Simulation summary

formula  system  theory  remark  vertical level above valence band of 4H-SiC (charge +2 to +1) [eV]  relaxation energy after the vertical transition (charge +2 to +1) [eV]  mass-weighted displacement ΔQ between the charge states (+2/+1) [amu^½ Å]
interstitial C close to the interfaces between SiO2 and both polar basal faces of 4H-SiC (model 3)  C-face (000-1) 4H-SiC/a-SiO2, 0.6 Å into the SiO2 from interface 2, nearest neighbours 1 C + 1 O at charge +2, 1 C + 1 H + 1 O + 1 Si at charge -2  HSE  one site in one model; a metastable level; includes a wider rearrangement of the stack; this method missed its lab check; includes rebonding  2.76  1.79  5.3